At the BLYP level, VWSiC<sub>3</sub> [P3m1, trigonal] (remark: doubtful: it includes the strain energy of another functional's geometry) shows a formation energy of 0.06 eV per atom. According to HSE06 hybrid DFT, Fe<sub>2</sub>Cr<sub>3</sub>O<sub>12</sub> [P2<sub>1</sub>/c, monoclinic] (remark: not the ground state) has a formation energy of -1.48 eV per atom.